compound & space group & case & theory & remark & result & observed \\
\hline
Ni4AlSi3 & Pmc21 & - & GGA-PBE & - & volume 12.4 Å3/atom & - \\
MgGeO$_{2}$ & Cmc2$_{1}$, orthorhombic & +0.75% uniaxial strain along [010] & DFT-LDA & - & conduction-band effective mass 0.40 mₑ & - \\
SnSe$_{2}$ & P6$_{2}$22, hexagonal & - & GGA-PBEsol & doubtful: the gap is so narrow that the bands may be crossed or inverted & theoretical direct band gap 0.066 eV & SnSe2 (phase not stated): smallest direct gap 1.97 eV (single crystal, 77 K, allowed direct transitions, n-type, optical absorption) \\
B$_{3}$N$_{2}$P & Cm, monoclinic & - & DFT-LDA & - & conduction-band effective mass 0.48 mₑ & - \\
fcc Pt & - & - & DFT-LDA & - & DOS at E$_{F}$ 1.894 states/eV per atom; mean carrier speed at the Fermi energy 4.370 10⁵ m/s; Hill shear modulus 73.05 GPa; Hill-averaged Young's modulus 202.8 GPa; C$_{11}$ 373.0 GPa; C$_{12}$ 265.3 GPa & shear modulus 61 GPa (polycrystal, 291 K, pure, cast), Young's modulus 168 GPa (isotropic), C11 346.7 GPa (cubic, single crystal), C12 250.7 GPa (single crystal, 300 K) \\
YScAl$_{2}$N$_{4}$ & P2/m, monoclinic & -1% biaxial strain in the (001) plane & DFT-LDA & - & longest N bond length in the first coordination shell 2.273 Å; out-of-plane strain normal to (001) 0.439 % & - \\
VSe$_{2}$ & - & sheet, on the lattice of NbSe2 & GGA-PBE & without LO-TO splitting & highest phonon wavenumber at q = 0 (without LO–TO splitting) 314 1/cm & - \\
ZrAl3-type MnPd$_{3}$ & - & spins alternating (100) planes & GGA-PBE & - & ρ 10.30 g/cc; average nearest-neighbor distance 2.772 Å & - \\
AgCu$_{3}$Au$_{2}$Sn$_{2}$ & Amm2, orthorhombic & on the lattice of AgCu3Ni2Sn2 & DFT-LDA & - & DOS near E$_{F}$ (about ±0.2 eV) 0.254 states/eV per atom & - \\
fluorite CdF2 & Fm-3m & -1.5% uniaxial strain along [110] & GGA-PBEsol & - & ρ 6.378 g/cc; average nearest-neighbor distance 2.320 Å; min. F–1NN distance 2.320 Å; longest F bond length in the first coordination shell 2.349 Å; mean strain normal to the load axis 0.602 % & unstrained CdF2 (Fm-3m): density 6.382 g/cm³ (293 K) \\
TaWS$_{2}$Se$_{2}$ & - & sheet & rSCAN & - & theoretical band gap 0.00 eV & - \\
Al$_{3}$PAs$_{2}$ & P3m1, trigonal & on the lattice of Ga3PAs2 & GGA-PBEsol & - & θ$_{D}$^el 419.5 K & - \\
wurtzite InAs & P63mc & - & GGA-PBE & doubtful & ρ 5.314 g/cc & InAs (zincblende, F-43m): density 5.667 g/cm³ \\
NbRh$_{3}$ & Pm$\bar{3}$m, cubic & - & PET-OMat-S (machine-learned potential) & - & incompressibility 240 GPa & - \\
Mo$_{2}$SSe$_{3}$ & - & sheet & r²SCAN & doubtful & VBM depth below vacuum 5.54 eV & - \\
AuB$_{3}$P$_{3}$ & Pm, monoclinic & - & GFN1-xTB (tight binding) & - & DOS near E$_{F}$ (about ±0.2 eV) 0.213 states/eV per atom & - \\